Formula & Space group & System & Functional & Result \\
\hline
Zr$_{3}$CN$_{2}$ & C2/m, #12 & C2/m ordering, 50% unlike pairs & r2SCAN & N(E) within ~0.4 eV of E$_{F}$ 0.280 states/eV per atom; ΔE relative to the C2/m ordered structure (44% unlike pairs) 1.439 meV/atom \\
Ge$_{3}$SiO$_{8}$ & P2/m, #10 & - & rigid-ion Morse (force field) & volume 9 Å^3/atom \\